Calculated properties

formula, symmetry, case, method, remark, formation energy E_f [eV]
Hg2SiTe4, No. 121, "neutral antisite mercury on the silicon sublattice, 35-atom supercell, referenced to the pure elements", r²SCAN, -, 1.3
Cu2In, No. 63, "neutral copper vacancy defect, 36-atom supercell, Cu-rich conditions", r²SCAN, -, 0.4
Hf5ZrC6, No. 164, "neutral hafnium vacancy defect (site 1 of 3), 36-atom supercell, referenced to the pure elements", r²SCAN, -, 10.0
Ba2FeNbO6, P4/mmm, "neutral Fe-on-Nb antisite, 40-atom cell, from the pure elements", optB88-vdW, not the ground state; doubtful: it includes the strain energy of another functional's geometry, 5.6
Y6PdIn2, No. 189, "neutral indium self-interstitial, 27-atom supercell, referenced to the pure elements", HSE, doubtful: it includes the strain energy of another functional's geometry, -0.1
YScAgCu, No. 99, "neutral antisite yttrium on the scandium sublattice, 32-atom supercell, referenced to the pure elements", HSE, doubtful: it includes the strain energy of another functional's geometry, 0.1
VB2F8, No. 12, "neutral fluorine vacancy defect (site 1 of 3), 33-atom supercell, referenced to the pure elements", r2SCAN+D3(BJ), -, 6.4
La3AgN, Cmcm, "neutral La vacancy (14-fold site), 30-atom cell, from the pure elements", GGA-PBEsol, -, 2.2
TaNbCo4, P-6m2, "neutral Co-on-Nb antisite, 36-atom cell, from the pure elements", r²SCAN, -, 0.1
double perovskite Sr2GaTaO6, No. 225, "neutral strontium vacancy defect, 40-atom supercell, referenced to the pure elements", MACE-MPA-0 (machine-learned potential), -, 7.3
Pd6AgSb, No. 123, "neutral oxygen interstitial, 32-atom supercell, referenced to the pure elements", MACE-MPA-0 (machine-learned potential), -, 0.7
Zn3Ga2Se6, No. 146, "neutral zinc vacancy defect, 44-atom supercell, referenced to the pure elements", r²SCAN, -, 3.0
Ca3Pt2Ga9, C2/m, "neutral Ca vacancy (12-fold site), 28-atom cell, from the pure elements", rev-vdW-DF2, doubtful: it includes the strain energy of another functional's geometry, 2.2
La2Ir4Sn3Sb, No. 115, "neutral oxygen interstitial, 30-atom supercell, referenced to the pure elements", GAM, doubtful: it includes the strain energy of another functional's geometry, -1.5
Ru2PtNiAl4, No. 166, "neutral antisite nickel on the aluminum sublattice (next to 6 Al, 1 Ni, 3 Pt and 4 Ru), 32-atom supercell, referenced to the pure elements", SevenNet-0 (machine-learned potential), -, 1.7
In2Ga4N5As, No. 143, "neutral gallium vacancy defect (4-fold site), 36-atom supercell, referenced to the pure elements", r²SCAN, -, 7.4